DFT results

Task: estimate the DFT (PBEsol) result for Zn₃Pt₃Si₂ (Pmmm) (at a pressure of 8 GPa).
Answer: unit-cell edge length a 3.865 angstrom, lattice constant b 3.936 angstrom, lattice parameter c 7.046 angstrom, ρ 12.97 g cm⁻³ and avg. NN distance r_NN 2.601 angstrom

Q: What does r2SCAN+rVV10 give for ordered LiCl₀.₈Br₀.₂ (I4/mmm) (at a pressure of 16 GPa)?
A: The average electron effective mass is 0.40 m_e.

Q: What does WC give for Fe₂O₃ (R3̄c)?
A: The DOS within ~0.2 eV of E_F is 0.763 states/eV per atom, the spin polarization near the Fermi level is -99.69 % and the maximum atom-resolved spin moment is 0.908 μB.
When Fe2O3 (α, corundum, R-3c) is measured, the ordered moment is 5 μB (for Fe, approximate, neutron diffraction).

Q: What does PBE+D3(BJ) give for ZnO (P6₃/mmc)?
A: The ρ is 4.833 g cm⁻³, the avg. NN distance r_NN is 1.888 angstrom, the unit-cell edge length a is 3.269 angstrom and the minimum pair distance r_min around Zn sites is 1.888 angstrom.
When ZnO (P63mc) is measured, the density is 5.67 g/cm³ (298 K).

Task: estimate the DFT (PBEsol) result for MgGeN₂ (P3m1).
Answer: E_f -0.49 eV atom⁻¹

Q: What does r2SCAN meta-GGA give for ordered PtGe₀.₁₂₅Si₀.₈₇₅ (Pm)?
A: The atomic volume is 15.3 Å^3/atom.

Task: estimate the r2SCAN meta-GGA result for In₃AlGa₂P₃As₃ (P31c).
Answer: E_f -0.40 eV atom⁻¹

Task: estimate the r2SCAN+D3(BJ) result for BrF₃ (Cmc2₁) (biaxially strained by +1% in the (001) plane).
Answer: average electron effective mass 1.50 m_e